{"formula": "Ca2MgWO6", "sg": "I4/m, no. 87", "xc": "DFT (r2SCAN)", "cohesive energy E_c including the spin-orbit interaction [eV atom⁻¹]": 6.03}
{"formula": "Y3PtSi3", "sg": "Imm2, no. 44", "xc": "DFT (r2SCAN)", "cohesive energy E_c including the spin-orbit interaction [eV atom⁻¹]": 5.49}
{"formula": "NaPt2S3", "sg": "P63mc", "xc": "DFT (r2SCAN)", "cohesive energy E_c including the spin-orbit interaction [eV atom⁻¹]": 4.08}
{"formula": "K4OsO6", "sg": "R-3c, no. 167", "xc": "DFT (r2SCAN)", "cohesive energy E_c including the spin-orbit interaction [eV atom⁻¹]": 4.13}
{"formula": "Na4Al3Ta(PO4)6", "sg": "P1, no. 1", "xc": "DFT (r2SCAN)", "cohesive energy E_c including the spin-orbit interaction [eV atom⁻¹]": 5.64}
{"formula": "YHfF7", "sg": "P2_1, no. 4", "xc": "DFT (r2SCAN)", "cohesive energy E_c including the spin-orbit interaction [eV atom⁻¹]": 6.05}
{"formula": "Rb2OsF6", "sg": "I4/mmm", "xc": "DFT (r2SCAN)", "cohesive energy E_c including the spin-orbit interaction [eV atom⁻¹]": 4.11}
{"formula": "LiPtH2F8", "sg": "P-1, no. 2", "xc": "r2SCAN+rVV10", "cohesive energy E_c including the spin-orbit interaction [eV atom⁻¹]": 3.40}
{"formula": "RbKOs2O8", "sg": "I-4m2, no. 119", "xc": "DFT (r2SCAN)", "cohesive energy E_c including the spin-orbit interaction [eV atom⁻¹]": 4.68}
{"formula": "Li2CaHfCl8", "sg": "P-1", "xc": "r2SCAN+rVV10", "cohesive energy E_c including the spin-orbit interaction [eV atom⁻¹]": 4.12}
{"formula": "C6H17Cl2N3O5Pt", "sg": "P-1, no. 2", "xc": "r2SCAN+rVV10", "cohesive energy E_c including the spin-orbit interaction [eV atom⁻¹]": 4.15}
{"formula": "Li2PtF6", "sg": "P4_2/mnm, no. 136", "xc": "DFT (r2SCAN)", "cohesive energy E_c including the spin-orbit interaction [eV atom⁻¹]": 3.87}
{"formula": "Li3OsH7", "sg": "Cm, no. 8", "xc": "DFT (r2SCAN)", "cohesive energy E_c including the spin-orbit interaction [eV atom⁻¹]": 2.98}
{"formula": "IrP3O9", "sg": "Cc, no. 9", "xc": "DFT (r2SCAN)", "cohesive energy E_c including the spin-orbit interaction [eV atom⁻¹]": 5.17}
{"formula": "K3OsH7", "sg": "Fmm2, no. 42", "xc": "DFT (r2SCAN)", "cohesive energy E_c including the spin-orbit interaction [eV atom⁻¹]": 2.77}
{"formula": "LiSc2TaO6", "sg": "R3", "xc": "DFT (r2SCAN)", "cohesive energy E_c including the spin-orbit interaction [eV atom⁻¹]": 6.77}